{"compound": "anatase-type ZrO2", "space_group": "I41/amd", "method": "DFT (PBE)", "remark": "doubtful", "directionally averaged hole effective mass (harmonic mean) [m_0]": 1.868}
{"compound": "HfZrWN3", "space_group": "P3m1", "method": "MACE-MPA-0 (machine-learned potential)", "softest optical mode frequency at q = 0 (negative if unstable) [cm-1]": 57.42}
{"compound": "ZrPd4AuZn2", "space_group": "R-3m", "system": "at 2.5 GPa", "method": "DFT (PBE)", "dilatation ΔV/V [%]": -1.725}
{"compound": "La2O2Se", "space_group": "P-3m1", "system": "+2% uniaxial strain along [0001]", "method": "DFT (PBEsol)", "remark": "doubtful", "me* [m_0]": 0.80}